Computed values

Ni(HSeO3)2·4H2O [C2/c, monoclinic]
functional: r2SCAN+U+rVV10
shortest H–O distance: 0.98 Å
shortest Se–O distance: 1.68 Å
shortest Ni–O distance: 2.01 Å

ErPt4In [F-43m, cubic]
functional: r2SCAN
minimum Pt–Pt interatomic distance: 2.67 Å
shortest Pt–In distance: 3.13 Å
shortest Er–Pt distance: 3.14 Å

LiCmCu2P2 [P-3m1, trigonal]
functional: r2SCAN
shortest Cu–P distance: 2.35 Å
shortest Li–Cu distance: 2.54 Å
closest curium–phosphorus separation: 2.91 Å

Ti3Ir2Sn3 [P-62m, hexagonal]
functional: r2SCAN
shortest Ti–Ir distance: 2.75 Å
shortest Ir–Sn distance: 2.81 Å